First-principles data

Within DFT-PBEsol, ZnRu$_{2}$Ce$_{3}$N (Fd$\bar{3}$m, #227) is found to have a heat of formation of -0.56 eV per atom. Within r²SCAN+rVV10, ScSiTe (P$\bar{3}$m1, #164) is found to have a heat of formation of -0.77 eV per atom. WZn3As4 (I-42m) was studied in r²SCAN+rVV10, where its heat of formation equals 0.04 eV per atom. Within r²SCANh, SnGa$_{6}$ZnCu$_{16}$B$_{8}$S$_{32}$ (P$\bar{4}$, #81) is found to have a heat of formation of -0.58 eV per atom. Mn2RhAu (P4/nmm) was studied in DFT-r2SCAN, where its heat of formation equals -0.37 eV per atom. Within DFT-HSE06, BeCu$_{2}$SiSe$_{2}$S$_{2}$ (Pc, #7) is found to have a heat of formation of -0.66 eV per atom. Within DFT-r2SCAN, Cu15TaNb4S20 (R3m) is found to have a heat of formation of -0.72 eV per atom. ordered Sr$_{0.25}$Ca$_{0.75}$Mn$_{2}$O$_{4}$ (P1, #1) was studied in r²SCAN+U, where its heat of formation equals -2.42 eV per atom. Within rev-vdW-DF2, Si$_{15}$As$_{16}$P$_{2}$S$_{15}$ (P1, #1) is found to have a heat of formation of -0.25 eV per atom. Ga$_{2}$MnMg (P4/mmm, #123) was studied in DFT-r2SCAN, where its heat of formation equals -0.14 eV per atom. Re$_{2}$Ag$_{6}$O$_{8}$TeSe (P2$_{1}$, #4) was studied in HSEsol, where its heat of formation equals -0.83 eV per atom. PuNaO$_{3}$ (Pnma, #62) was studied in DFT-r2SCAN, where its heat of formation equals -2.73 eV per atom. Within DFT-r2SCAN, Ba2YInO5 (Ima2) is found to have a heat of formation of -2.86 eV per atom. Within DFT-r2SCAN, Ti6O2N (P-31m) is found to have a heat of formation of -1.79 eV per atom. Al$_{2}$CdAg$_{3}$ (P3m1, #156) was studied in DFT-r2SCAN, where its heat of formation equals 0.00 eV per atom. Within r²SCAN+rVV10, PaNa$_{2}$Br$_{6}$ (Pnnm, #58) is found to have a heat of formation of -1.74 eV per atom. Li4CdIn4Se5S4 (P-1) was studied in r²SCAN+rVV10, where its heat of formation equals -0.98 eV per atom. Within r²SCANh, Al$_{5}$Ru$_{2}$Ba (C2/m, #12) is found to have a heat of formation of -0.53 eV per atom. Within DFT-r2SCAN, YMg3BeB15 (Pm) is found to have a heat of formation of -0.21 eV per atom. Within DFT-r2SCAN, Pt$_{3}$Y$_{2}$La$_{3}$ (P6$_{3}$/mcm, #193) is found to have a heat of formation of -1.01 eV per atom. Hf2Cd2N (P-3m1) was studied in DFT (LDA), where its heat of formation equals -0.94 eV per atom. Within DFT-r2SCAN, UNTe (P4/nmm, #129) is found to have a heat of formation of -1.45 eV per atom. Lu2Bi2Hf3O12 (P-1) was studied in DFT-r2SCAN, where its heat of formation equals -3.12 eV per atom. Within r²SCANh, Ti$_{12}$Zr$_{3}$PdPb$_{16}$O$_{48}$ (Pm, #6) is found to have a heat of formation of -2.45 eV per atom. Within r²SCAN+U, Al$_{2}$Cu$_{2}$O$_{5}$ (Pna2$_{1}$, #33) is found to have a heat of formation of -2.15 eV per atom. Ir7Zn4As6 (Im-3m) was studied in DFT-r2SCAN, where its heat of formation equals -0.16 eV per atom. AlLiGe$_{2}$N$_{4}$ (Pc, #7) was studied in DFT-r2SCAN, where its heat of formation equals -0.76 eV per atom. Ti2TaNbRe2Au2 (Pmma) was studied in DFT-r2SCAN, where its heat of formation equals -0.46 eV per atom. Within DFT-r2SCAN, Rb2B3C22 (P-62m) is found to have a heat of formation of -0.07 eV per atom. Within r²SCAN+rVV10, Ir$_{3}$ThCsSi$_{3}$ (P4/nmm, #129) is found to have a heat of formation of -0.89 eV per atom. Within DFT-r2SCAN, V$_{12}$CuLi$_{9}$Na$_{2}$O$_{36}$ (C2, #5) is found to have a heat of formation of -2.48 eV per atom. Co$_{2}$K$_{3}$Se$_{3}$F (Amm2, #38) was studied in r²SCAN+rVV10, where its heat of formation equals -1.05 eV per atom.